DFT results

Formula & Symmetry & Functional & Remark & NiAu4Ag–NiIn4Ag mixing energy (P4/mmm endmembers as reference) [meV/atom] \\
\hline
NiIn3AuAg & I4/mmm, no. 139 & PBEsol & doubtful: the cell and its end members may not have kept one structure & -22.90 \\
Ni2In5Au3Ag2 & Imm2, no. 44 & LDA & doubtful: it includes the strain energy of another functional's geometry & -81.19 \\